DFT results

Within PBEsol, a neutral Ti vacancy (next to 6 N) in Ti2HfCN2 (P3m1) (under +2.4% of biaxial strain in the (0001) plane, 24-atom cell) is found to have a D(E) averaged from about 0.4 eV below to about 0.4 eV above EF of 0.230 states/eV per atom.

the (001) MnGaGe surface (#129) (film 5.9 angstroms in thickness) was studied in PBE, where its surface energy per unit area equals 1.04 J m-2.

Within PBEsol, the point defect Ga_{Ge} in Cu₂FeGeS₄ (#121) (site fraction 1/4) (remark: doubtful) is found to have an average distance from the dopant site to its 4 nearest neighbors of 2.310 Å.

RbAlHf2SO5 (Pmmm) was studied in LDA, where its ΔHf equals -2.90 eV/atom.

the (110) MnFe surface (#221) (film 5.9 angstroms in thickness) was studied in LDA, where its D(E) averaged from about 0.2 eV below to about 0.2 eV above EF equals 1.581 states/eV per atom, its spin polarization ratio near the Fermi energy equals 28.64 % and its largest local spin magnetic moment μ_spin equals 1.539 μ_B.

Sb substituting for Te (next to 3 Cd and 1 Mg) in MgCdTe2 (P3m1) (1 in 18) was studied in PBEsol, where its ΔE_sub equals 1.79 eV.

Within PBEsol+D3(BJ), a free-standing 2D crystal of ordered GaSe₀.₂₅S₀.₇₅ (#8) (thickness of 2 layers) is found to have a theoretical band-gap energy of 1.95 eV.

The point defect V_{Sn} (q = 0) in Nb₂CSn MAX phase (supercell of 32 atoms) was studied in PBEsol, where its D(E) averaged from about 0.4 eV below to about 0.4 eV above EF equals 0.510 states/eV per atom.